r2SCAN molecular dynamics gives the recoil ejection of F from the surface of Si(110), with one H on each top Si atom, then modified (H replaced by F: 9.6 per nm²) (kick along the outward normal to the F atom, which has 1 F-Si bond to the surface and lies 0.05 Å below the highest atom, 1.25 nm² cell at 0 K) (remark: this method missed its lab check on differences between elements' cohesive energies) a recoil ejection threshold of 7.05 eV and a recoil threshold energy normalised by the frozen-atom removal energy of 1.25.